DFT results

Q: What does MS2 give for SrVSbO6 [Cm] (remark: doubtful: the cell and its end members may not have kept one structure)?
A: The energy of mixing from SrV2O6 and SrSb2O6 in the C2/m structure is 23.81 meV/atom.